Computed values

Task: estimate the PET-OMat-S (machine-learned potential) result for HfNiSi₃ (hafnium nickel silicide) [Cmmm] (remark: without LO-TO splitting).
Answer: highest Γ-point phonon frequency 517 cm^-1

Task: estimate the PBEsol result for the Ca-La-Cd compound CaLaCd [I4mm] (remark: without LO-TO splitting).
Answer: highest Γ-point phonon frequency 141 cm^-1

Q: What does PBEsol give for the Ta-Mn-Au compound TaMnAu₆ [C2/m] (remark: without LO-TO splitting)?
A: The highest Γ-point phonon frequency is 173 cm^-1.

Q: What does PET-OMat-S (machine-learned potential) give for Au6CdSb [Pmm2] (remark: without LO-TO splitting)?
A: The highest Γ-point phonon frequency is 131 cm^-1.

Task: estimate the PBEsol result for ordered AlAs₀.₈Sb₀.₂ [I4̄] (remark: without LO-TO splitting).
Answer: highest Γ-point phonon frequency 347 cm^-1

Q: What does SevenNet-0 (machine-learned potential) give for spinel Ni₂MgO₄ (remark: without LO-TO splitting)?
A: The highest Γ-point phonon frequency is 526 cm^-1.

Task: estimate the PBEsol result for La2Zn5Sn3 [P-4m2] (remark: without LO-TO splitting).
Answer: highest Γ-point phonon frequency 212 cm^-1

Task: estimate the PET-MAD-S 1.6 (machine-learned potential) result for the Y-Sc-Au-Sn compound YScAu₂Sn₂ [P3m1] (remark: without LO-TO splitting).
Answer: highest Γ-point phonon frequency 206 cm^-1

Task: estimate the HSE06 result for the Nb-Rh-Co compound NbRh₂Co [Ama2] (remark: without LO-TO splitting).
Answer: highest Γ-point phonon frequency 271 cm^-1

Task: estimate the MACE-MPA-0 (machine-learned potential) result for Cr₁₁Si₅ (chromium silicide) [Pm3̄m] (remark: without LO-TO splitting).
Answer: highest Γ-point phonon frequency 359 cm^-1

Q: What does r2SCAN give for ordered Si₀.₅Sn₀.₅ [P3̄m1] (remark: without LO-TO splitting)?
A: The highest Γ-point phonon frequency is 458 cm^-1.

Task: estimate the PBEsol result for W4PtGaS8 [F-43m] (remark: without LO-TO splitting).
Answer: highest Γ-point phonon frequency 619 cm^-1

Q: What does HSE06 give for Sc6SnTe4S [C2/m] (remark: without LO-TO splitting)?
A: The highest Γ-point phonon frequency is 344 cm^-1.

Q: What does MACE-MPA-0 (machine-learned potential) give for AlIn₄As₃Sb₂ [Imm2] (remark: without LO-TO splitting)?
A: The highest Γ-point phonon frequency is 293 cm^-1.

Task: estimate the PET-OMAD-S (machine-learned potential) result for CaLiBN₂ [I4̄m2] (remark: without LO-TO splitting).
Answer: highest Γ-point phonon frequency 1662 cm^-1

Q: What does MACE-MPA-0 (machine-learned potential) give for Ti3Co7 [C2/m] (remark: without LO-TO splitting)?
A: The highest Γ-point phonon frequency is 279 cm^-1.